First-principles data

ordered Mg0.25Zn0.75S0.5Se0.5 [#42] by DFT-r2SCAN (remark: without LO-TO splitting) → maximum zone-center phonon frequency (no LO-TO splitting) 341 cm^-1
Cs2ThPbSeS3 [Pm] by SevenNet-0 (machine-learned potential) → E_form -1.4 eV per atom